DFT results

Sn2PbSi in R3m, rhombohedral / r2SCAN+rVV10 / electronic DOS in a window of about ±0.2 eV centered on the Fermi energy: 0.139 states/eV per atom